First-principles data

[DFT (LDA)] ordered AuBr₀.₅I₀.₅ (No. 101): calculated band gap = 1.24 eV
[MACE-MPA-0 (machine-learned potential)] Co₄Mo₃Mn (No. 139): shear modulus (Hill average) = 81.76 GPa, Young's modulus (Hill average) = 213.7 GPa, highest zone-centre vibration of the computed cell = 236.7 cm⁻¹, Poisson's ratio (Hill average) = 0.307, longitudinal speed of sound in a polycrystal = 5.500 km/s, transverse speed of sound in a polycrystal = 2.904 km/s
[hybrid DFT (HSE06)] SnCu₄ (No. 87), +1.6% biaxial strain parallel to (001), zero out-of-plane strain: lowest optical phonon at the zone centre (negative if imaginary) = 83.87 cm⁻¹
[optB86b-vdW] SnPtPdSc (No. 216): density of states within about 0.2 eV of the Fermi level = 0.491 states/eV per atom, mean Fermi velocity = 5.479 10⁵ m/s
[rev-vdW-DF2] MoPtAl2 (P4/mmm), -2% biaxial strain in the (001) plane: volume = 14.6 Å³ per atom
[DFT (r2SCAN)] ZnMg₂O₃ (No. 71), under 2 GPa: lattice constant a = 2.978 Å, lattice constant b = 4.205 Å, lattice constant c = 8.925 Å, density = 4.813 g/cm³, mean distance to the nearest neighbour = 2.088 Å, shortest distance from Zn to its first shell of neighbours = 2.102 Å
[hybrid DFT (HSE06)] SnZnAgNaS₄ (No. 82): volume = 24.0 Å³ per atom
[DFT (PBEsol)] Cd₆SeTe₅ (No. 146): energy of formation = -0.41 eV per atom
[SCAN] Al₇Co (No. 10), in the unit cell of AgAl₇: calculated band gap = 0.00 eV
[SevenNet-l3i5 (machine-learned potential)] KClF₆ (No. 148) (remark: doubtful): lowest optical phonon at the zone centre (negative if imaginary) = 18.45 cm⁻¹
[DFT (PBEsol)] AuSr₂As (No. 225): energy of formation = -0.94 eV per atom
[DFT (PBEsol)] ordered Hf₀.₇₅Ti₀.₂₅C (No. 139): energy of formation = -0.94 eV per atom